Calculated properties

| Crystal | Case | Functional | Remark | Mean Born effective charge of P along a [e] | Mean Born effective charge of P along b [e] | Mean Born effective charge of P along c [e] | Mean Born effective charge of O along a [e] | Mean Born effective charge of O along b [e] | Mean Born effective charge of O along c [e] |
|---|---|---|---|---|---|---|---|---|---|
| scandium- and phosphorus-doped TiO2 anatase (1 Sc and 1 P in place of titanium in 8 formula units) | energetically most favorable arrangement found, no external stress, Cm space group, axes of the anatase parent cell with a ≤ b | PBEsol on r2SCAN+rVV10 geometries | not checked against measurements | 4.05 | 5.50 | 4.67 | -3.02 | -2.81 | -2.43 |
| anatase TiO2 with 1 Y for Ti and 1 P for Ti in 8 formula units | lowest arrangement found, stress-free, space group Cm, the ideal anatase cell's axes a ≤ b | PBEsol on r2SCAN+rVV10 geometries | not checked against measurements; the anatase cell is partly reconstructed | 4.28 | 5.00 | 4.42 | -2.85 | -2.77 | -2.18 |
| aluminum- and phosphorus-doped TiO2 anatase (1 Al and 1 P in place of titanium in 16 formula units) | stress-free P1 structure, lowest-energy arrangement identified, parent anatase axes, a ≤ b | PBEsol on r2SCAN+rVV10 geometries | not checked against measurements | 3.51 | 5.09 | 4.71 | -3.09 | -2.88 | -2.59 |